First-principles data

According to r²SCAN+D3(BJ)-ATM, C8H12O4 (P-1) (pressure: 4 GPa) has a direction-averaged hole mass mh (harmonic mean) of 2.046 m_0.

At the r2SCAN level, ZnGeO3 (R-3c) (on the lattice of ZnSnO3) shows a direction-averaged hole mass mh (harmonic mean) of 2.756 m_0.